We ran PBEsol on r2SCAN+rVV10 geometries on a free-standing (001) slab of polar orthorhombic (Pca21) HfO2 with 6 cation layers (polar c axis, 1 O replaced by N on the positive surface and as many H⁺ adsorbed on the negative surface per 26 Å² cell) (remark: not checked against measurements) and found that its surface energy per unit area (mean of both faces, relative to the crystal and free NH3 and H2O at 0 K) is 2.32 J/m2, its total energy referenced to the monoclinic (P21/c) bulk crystal and isolated NH3 and H2O at T = 0 K is 693.4 meV per cation and its parent-crystal ΔE vs. bulk monoclinic (P21/c) is 60.0 meV per cation.
When a vacuum-separated ZrO2 (010) slab containing 6 cation layers and constructed from the monoclinic structure (space group P21/c) (1-by-2 cell, both faces clean) is calculated with r2SCAN+rVV10 (remark: not checked against measurements), the surface energy per unit area (mean of both faces) is 1.60 J/m2, the energy with respect to the bulk monoclinic (P21/c) phase is 446.5 meV per cation and the vacuum-level difference ΔE_vac between the two sides (absolute value) is 0.00 eV.
We ran r2SCAN+rVV10 on a free-standing (111) slab of polar orthorhombic (Pca21) Hf0.5Zr0.5O2 with 5 cation layers (polar axis c, Hf and Zr in alternate planes, in-plane lattice relaxed, with areas as cut, with 1 × (OH⁻ added on the positive face and H⁺ added on the negative face) per 45 Å² cell) (remark: not checked against measurements) and found that its surface energy per unit area (mean of both faces, relative to the crystal and free H2O at 0 K) is 1.15 J/m2, its relative energy (references: bulk monoclinic P21/c and free H2O, 0 K) is 364.4 meV per cation, its parent-crystal ΔE vs. bulk monoclinic (P21/c) is 38.7 meV per cation and its ΔE per surface charge pair added by H2O uptake, vs. the bare slab (negative if favorable) is -2.710 eV.